| crystal | space group | case | method | work function [eV] |
|---|---|---|---|---|
| Y2Ir2Al | Immm | (013) surface | DFT-r2SCAN | 3.5 |
| Li2RhPb | F-43m | (110) surface | r2SCAN+rVV10 | 3.9 |
| Zr2Ir2Zn | Immm | (001) surface | DFT-r2SCAN | 3.2 |
| Sc2Au2Sn (211) | P4/mbm | - | DFT-r2SCAN | 4.0 |
| orthorhombic OsB2 (110) | Pmmn | - | r2SCAN+rVV10 | 5.6 |
| La2AsSe (110) | P4/mmm | - | r2SCAN+rVV10 | 2.7 |